Crystal	Space group	System	Theory	Remark	Result
Ba2IrAu	R3m	-2.4% biaxial strain in the (0001) plane	DFT-r2SCAN	-	strain normal to the (0001) plane 1.075 %
Y2Ru6Al3B	P-6m2	-	DFT-HSE06	doubtful: it relaxed to a cell whose proportions differ from the given one's by over 8%	density of states within about 0.4 eV of the Fermi level 0.533 states/eV per atom